| Formula | Space group | expt. | Functional | Calculated bandgap [eV] |
|---|---|---|---|---|
| NpPd₂Ge₂ | I4/mmm | - | HSE06 hybrid DFT | 0.00 |
| B₄NP₂As | P3m1 | - | HSE06 hybrid DFT | 0.60 |
| A-type Lu₂O₃ | P3̄m1 | Lu2O3 (cubic, Ia-3): band gap = 5.8 eV | vdW-DF-C09 | 3.83 |
| TaCrIrNi | Pmmm | - | DFT-LDA | 0.00 |